model 2 of the SiO2/Si(110) interface, Si dangling bond (backed by three Si, a centre of the Pb family) (charge -1; 1.8 Å into the Si from the interface; nearest its centre are Si at 0.0 Å, Si at 2.3 Å and Si at 2.3 Å) in a stack by PBEsol on HSE06 geometries (remark: atoms' shifts narrowly missed their lab check; one small model of the interface) -> initial-state contribution to the defect-induced Si 2p binding-energy shift of an atom 0.0 Å from the defect's center -0.98 eV, mean initial-state Si 2p core-level shift (CLS) in binding energy due to the defect for 2 atoms at 2.3 Å from its centre -0.49 eV, initial-state contribution to the defect-induced Si 2p binding-energy shift of an atom 2.4 Å from the defect's center -0.43 eV, initial-state contribution to the defect-induced Si 2p binding-energy shift of an atom 3.2 Å from the defect's center -0.43 eV, initial-state contribution to the defect-induced O 1s binding-energy shift of an atom 3.3 Å from the defect's center -0.50 eV, initial-state contribution to the defect-induced O 1s binding-energy shift of an atom 3.4 Å from the defect's center -0.34 eV